compound & case & functional & remark & half the slab's total excess 2D stress along the 7.14 Å lattice vector (tensile positive) [N/m] & half the slab's total excess 2D stress perpendicular to the 7.14 Å lattice vector (tensile positive) [N/m] & abs. excess shear stress (per face, along the 7.14 Å cell axis) [N/m] \\
\hline
freestanding (111)-oriented Hf$_{0.5}$Zr$_{0.5}$O$_2$ thin film 5 cation layers thick, cut from the ferroelectric orthorhombic Pca2_1 phase & P ∥ c, alt. Hf/Zr planes, O swapped for 2 F on both sides, 4× per side per 45 Å² & r2SCAN+rVV10 & not checked against measurements; includes the effect of the field from its faces' net charge & -1.07 & -1.46 & 0.09 \\